DFT results

We ran the study of a defect (r²SCAN, against HSE06's band edges, with one trapped carrier's self-interaction removed) on Li on Mg's site in Mg3B2N4 (P42/nnm) and found that its impurity formation energy for a Fermi level at the center of the band gap is 1.47 eV.

We ran the study of a defect (r²SCAN, against HSE06's band edges, with one trapped carrier's self-interaction removed) on B replacing Si (BSi) in tetragonal N11Si6Y3 (P4bm) and found that its impurity formation energy for a Fermi level at the center of the band gap is 1.23 eV.